[PBEsol ΔSCF on r²SCAN+rVV10 geometries] clean RuAl(110), Cl atom (bonded to Mo, and to Al and 2 Ru of the surface) of intact adsorbed MoO2Cl2, coverage 1.00 per nm² (remark: not checked against measurements; partly dissociated, with a bond stretched by over 18%; at best metastable, as a reacted form is lower): core-level Cl 2p3/2 binding-energy shift (relative to Cl bonded to Mo in gaseous MoO2Cl2, after adding the adsorbate-free surface's work function) = -2.50 eV
[RPBE] AlN [P6_3mc, #186], ordered Cd-for-Al substitution (1 per 8 Al sites), wurtzite structure, neutral Al7CdN8 cell of symmetry P3m1, in shear on (10-10) along [-12-10], other stresses relaxed: true shear stress (at 1.4% shear strain) = 1.11 GPa, true shear stress (at 3.5% shear strain) = 2.81 GPa, true shear stress (at 7% shear strain) = 5.66 GPa, true shear stress (at 10.5% shear strain) = 8.39 GPa, true shear stress (at 14% shear strain) = 10.8 GPa, true shear stress (at 17.5% shear strain) = 12.8 GPa
[optB88-vdW//rev-vdW-DF2] step in which adsorbed RhCl(CO)2 and adsorbed Si react to give adsorbed Rh(CO)2 and adsorbed SiCl on Rh(111) (remark: this method puts whole depositions too far uphill): reaction energy (each species adsorbed separately) = -0.26 eV
[a collision-limit estimate on r²SCAN-D4//PBE0-D3(BJ)] gas-phase reaction Ga(iPr)Cl2 → GaCl2 + iPr (remark: not checked against measurements): log10 of an upper bound on the high-pressure rate constant in s⁻¹ (200 °C) = -8.4, log10 of an upper bound on the high-pressure rate constant in s⁻¹ (300 °C) = -3.5, log10 of an upper bound on the high-pressure rate constant in s⁻¹ (400 °C) = -0.1
[r²SCAN+rVV10] AlEt3 adsorbed on bare TiN(100), coverage 0.86 per nm², intact (remark: this method missed its lab check; counts from the monomer, though the vapour can be largely dimers): adsorption energy (negative if bound) = -2.32 eV
[HSE] TiOsSi [Ima2, #46], r2SCAN structure, axes c < a < b: product ρλ of resistivity and mean free path (constant mean free path, along a) = 28.3 ×10⁻¹⁶ Ω m², product ρλ of resistivity and mean free path (constant mean free path, along b) = 71.6 ×10⁻¹⁶ Ω m², product ρλ of resistivity and mean free path (constant mean free path, along c) = 70.2 ×10⁻¹⁶ Ω m², product ρλ of resistivity and mean free path (constant mean free path, from the conductivity's mean over directions) = 47.2 ×10⁻¹⁶ Ω m²
[rev-vdW-DF2] H:Si(001)-2×1, band of the Si-H stretch of SiH2 bonded to two Si (the lower in wavenumber of 2 such; one mode per cell) at the reacting site before the step H* + H* → H2(g) (with both atoms from the first of two neighbouring top atoms that aren't dimerised (SiH-H and GeH-H); each site atom also has an outer H), 2.4 nm² cell: mean length of the stretching bonds = 1.505 Å
[DD-PBE0 on r²SCAN+rVV10 cells] glassy SiO2 (remark: a learned potential made the glass): calculated gap with tail states = 10.58 eV
[HSE] wurtzite ZnO, Li_Zn–v_Zn complex, charge -2, spin 1/2, about C1 symmetry: net spin on all the Li atoms = 0.00 electrons, net spin on all the O atoms = 0.99 electrons, net spin on all the Zn atoms = 0.01 electrons
[HSE] anatase TiO2 [I4_1/amd, #141], v_Ti defect, in its lowest form at each charge (remark: a doubtful state; not checked against measurements): transition level above valence band (0/-4) = 1.87 eV
[r²SCAN] Lu,Nb-codoped polar orthorhombic ZrO2 (Pca2₁) with 3.12% Lu and 3.12% Nb on the cation sites, stress-free, one quasi-random Zr30LuNbO64 cell, uniform polarization reversal with the polar and spacer layers swapping roles (remark: not checked against measurements): energy of the reversed state relative to the start, with the dopants left in place = 0.1 meV per formula unit, spontaneous polarization (half the charge switched along c) = 51.5 μC/cm²
[r²SCAN + Boltzmann transport with a constant mean free path] Li4RhH5 [I4/mmm], r2SCAN structure (remark: this method missed its lab check): ordinary weak-field Hall coefficient at 295 K (negative if electron-like) (field along a) = -0.042 ×10⁻¹⁰ m³/C, ordinary weak-field Hall coefficient at 295 K (negative if electron-like) (field along c) = -6.30 ×10⁻¹⁰ m³/C, ordinary weak-field Hall coefficient at 295 K (negative if electron-like) (averaged over directions) = -2.13 ×10⁻¹⁰ m³/C
[r²SCAN+rVV10] amorphous HfO2 at zero adsorbate coverage, etch step (*F)3(*O)2(*OH)HfF → the surface without it + HfF4(g) (HfF4 leaving; once the site has reacted with 4 HF), 1.19 nm² cell (remark: one patch of a glass that a learned potential made): zero-point correction to the reaction energy (to the separated products) = -0.06 eV
[PBEsol on r²SCAN+rVV10 geometries] free-standing (001) slab of antipolar orthorhombic (Pbca) ZrO2 with 6 cation layers, indexed on a 10.1 × 5.3 × 5.1 Å cell, with 2 H2O taken up on each face per 53 Å² cell (remark: not checked against measurements; sensitive to the arrangement of H): magnitude of the difference between its faces' vacuum levels = 0.00 eV
[ωB97M-V//ωB97X-D3(BJ)] gaseous RhH2F, name: fluorodihydridorhodium (remark: a species has a lower, rearranged form): change in the anion's energy on relaxing from the neutral's geometry = -1.12 eV
[r²SCAN+rVV10] a free-standing (100) film of 9 cation layers cut from rock salt (Fm-3m) GaN, bare (remark: not checked against measurements): spacing between cation layers 1 and 2 (counted from the surface, mean of both faces) = 2.054 Å, spacing between cation layers 2 and 3 (counted from the surface, mean of both faces) = 2.118 Å, spacing between cation layers 3 and 4 (counted from the surface, mean of both faces) = 2.107 Å, spacing between cation layers 4 and 5 (counted from the surface, mean of both faces) = 2.108 Å
[HSE06 (partly with r²SCAN force constants) + T-matrix and Boltzmann transport] 3C-SiC, Ag_Si defect, neutral, 3 unpaired electrons (remark: the same calculation in r2SCAN missed its lab check; leaves out scattering by the defect's spin or reorientation; may not be converged in the phonon mesh; from a small supercell, whose images affect the defect strongly): threshold defect concentration (lowering the lattice thermal conductivity at 300 K by 10%) = 2.2e+18 cm⁻³, threshold defect concentration (lowering the lattice thermal conductivity at 300 K by 50%) = 5.1e+19 cm⁻³
[DD-RSH-CAM] HfZrO4 [P2_1, #4], H_O defect, an ordered alloy, on the 2a site with 2 Zr + 1 Hf + 1 O neighbours at a mean 2.21 Å: distance from the H atom to its nearest neighbour, Zr (charge +1) = 2.13 Å, displacement of the H atom from the lattice site (charge +1) = 0.04 Å, distance from the H atom to its nearest neighbour, Zr (charge 0) = 2.07 Å, displacement of the H atom from the lattice site (charge 0) = 0.14 Å, distance from the H atom to its nearest neighbour, Zr (charge -1) = 2.03 Å, displacement of the H atom from the lattice site (charge -1) = 0.49 Å
[r²SCAN] amorphous In-Ga-Zn oxide (In:Ga:Zn = 10:1:1), In atom (bonded to 6 O; 2.57 Å from the defect) at interstitial H (charge -1; as H on metal; nearest metals In at 1.9 Å, In at 2.2 Å, In at 2.6 Å, In at 3.2 Å and In at 3.3 Å) (remark: such values missed their lab check, which had only other elements; a learned potential made the glass; usually not the lowest form at this charge): quadrupole coupling C_Q of ¹¹⁵In = 123 MHz, field-gradient asymmetry η = 0.81
[CCSD(T)//ωB97X-D3(BJ)] gas-phase dissociation HfCl2(OMe) → HfCl2 + OCH3 (remark: not checked against measurements; spin-contaminated): bond dissociation energy at 0 K = 5.27 eV
[binary-encounter-Bethe (BEB) theory on Hartree-Fock orbitals with an ωB97M-V threshold] gaseous Si(O)HMe, name: hydrido(methyl)oxosilicon (remark: not checked against measurements): total electron-impact ionization cross section at 100 eV = 7.40 Å², total electron-impact ionization cross section at 200 eV = 5.94 Å², total electron-impact ionization cross section at 500 eV = 3.51 Å², total electron-impact ionization cross section at 1000 eV = 2.13 Å²
[ωB97X-D3(BJ)] gaseous VMe2⁻, quintet, anion of: dimethylvanadium: V-C distance (center to ligand) = 2.163 Å, C-V-C angle = 122 degrees
[HSE] N on O's site in amorphous InGaZnO4 of low density (5.24 g/cm³), at an O site originally bonded to Ga at 1.82 Å, In at 2.15 Å, In at 2.19 Å (remark: a learned potential made the glass; not checked against measurements, and a related check on crystals missed; a single hole may be bound too weakly; one site in one model): effective correlation energy U = 0.99 eV
[RPBE on rescaled rev-vdW-DF2 geometries] W in place of one Si atom 3.3 Å below the Ni/Si-terminated NiSi(010) surface, axes b < a < c (remark: the same calculation in rev-vdW-DF2 missed its lab check on pure metals): substitution energy (W taken from solid W, Si returned to solid Si) = 2.32 eV, segregation energy (from the like site 5.0 Å deep, negative if this site is favored) = -0.81 eV